Simulation summary

r²SCAN run on cation-codoped polar orthorhombic HfO2 containing Y (6.25% of cation sites) and Ta (6.25% of cation sites), (001) layer under equibiaxial strain of -2%, one Hf28Y2Ta2O64 special quasi-random cell, domain-wall-free polarization reversal through the tetragonal phase (remark: not checked against measurements) finished: energy barrier for polarization reversal = 91.7 meV per formula unit, total energy change on polarization reversal with the dopant configuration frozen = -3.9 meV per formula unit, Ps = ΔP/2 along the c axis = 57.9 μC/cm2
PBEsol on HSE06 geometries run on baddeleyite-type HfO2, Nb replacing Hf complexed with a F interstitial defect (Nb_Hf–F_i), charge -2, spin 1, about C1 symmetry, nucleus: Hf with 7 O at 2.07 to 2.23 Å, 3.47 Å from the atom with the most spin finished: net unpaired spin inside the atomic Voronoi polyhedron = 0.011 electrons
DD-PBE0 on HSE06 geometries run on beta-Ga2O3, Se replacing O (Se_O), charge +1, spin 1/2, on the O site with 3 Ga at a mean 1.91 Å, about C1 symmetry, nucleus: O with 3 Ga at 1.85 to 1.93 Å, 3.26 Å from the atom with the most spin (remark: this charge is never the stable one) finished: isotropic hyperfine parameter a for ¹⁷O = -16.4 MHz, ¹⁷O anisotropic HFCC A_aniso (A∥ = A_iso + 2A_aniso) = -5.35 MHz, ¹⁷O NQCC = 6.88 MHz, net unpaired spin inside the atomic Voronoi polyhedron = 0.035 electrons
r²SCAN run on AlSb in F-43m, Ga on Al's site at the Sb core of the 90° Shockley partial, Burgers vector 1/6⟨112⟩, line along ⟨110⟩, glide plane (111), core structure: glide set, with the double-period reconstruction, one defect per 17.5 Å of line (remark: this method missed its lab check in Si) finished: defect–dislocation interaction energy at defect charge q = 0, with attraction counted as positive = 0.04 eV
PBEsol on HSE06 geometries run on wurtzite AlN, O replacing N complexed with Ti replacing Al (O_N–Ti_Al), charge 0, spin 1, about Cs symmetry, nucleus: Al with 4 N at 1.84 to 1.91 Å, 3.15 Å from the atom with the most spin, mean of 2 alike (remark: the isotropic part lacks core polarization) finished: ²⁷Al Fermi contact coupling A_iso = 6.58 MHz, axial part b of the aluminum-27 hyperfine interaction (A∥ = A_iso + 2b) = 0.62 MHz
r²SCAN run on TaN in P-62m, #189, Co replacing N (Co_N) (remark: not checked against measurements; may not be converged with the cell's size) finished: defect formation energy of dissolved Co, chemical potentials set by bulk Co and N2 = 6.66 eV
PBEsol run on cation-codoped polar orthorhombic Hf0.5Zr0.5O2 containing Y (3.12% of cation sites) and P (3.12% of cation sites), fully relaxed, single Hf15Zr15YPO64 SQS (remark: not checked against measurements) finished: a = 5.257 Å, unit-cell parameter b = 5.041 Å, unit-cell parameter c = 5.076 Å
r²SCAN+rVV10 run on bare Ir(111), band of the Ir-O stretch of O bonded to C and Ir (one mode per cell) at the reacting site before the step OMe* + H* → MeOH (earlier: MeOH dissociates at a bond to H), 1.0 nm² cell finished: average bond length for the stretching mode = 1.969 Å, Cartesian IFC between the bonded atoms in the bond direction = 13.0 eV/Å²
r²SCAN-D4/SMD//B3LYP-D4 with 12 explicit outer waters run on substitution step from [MoO2(C2HO4)2(H2O)] + C2H2O4 to [MoO2(C2HO4)2(C2H2O4)] + H2O in water, ligand, in any protonation state: oxalate (remark: not checked against measurements, and ωB97M-V/SMD's mean absolute error on binding constants is 2.5 log units) finished: log K at 25 °C = -7.2
ωB97M-V//ωB97X-D3(BJ) run on gas-phase dissociation NbF5(NHMe2)⁻ → NbF5⁻ + HNMe2 (remark: not checked against measurements) finished: D(0 K) = 0.88 eV
r²SCAN run on ordered Ga0.25Al0.75P in P-43m, #215, Au interstitial defect (Au_i), ordered alloy finished: Bader charge on Au for defect charge state q = +1 = -0.55 e, Bader charge on Au for defect charge state q = 0 = -0.35 e, Bader charge on Au for defect charge state q = -1 = -0.35 e
harmonic transition-state theory on optB88-vdW//rev-vdW-DF2 run on conversion of Al(N(CH3)2)3 and NiCl2 into Al(N(CH3)2)3Cl and NiCl (all adsorbed) on the aluminum-terminated (100) face of NiAl (remark: the same calculation in rev-vdW-DF2 missed its lab check on barriers; close to its periodic image, so may depend on the cell's size) finished: log10 of the site-normalized forward rate constant in s⁻¹ at unit coverages, 200 °C = 1.8, log10 of the site-normalized forward rate constant in s⁻¹ at unit coverages, 300 °C = 3.5, log10 of the site-normalized forward rate constant in s⁻¹ at unit coverages, 400 °C = 4.8, 300 °C reverse rate constant per site at unit coverages, log10(k/s⁻¹) = 6.2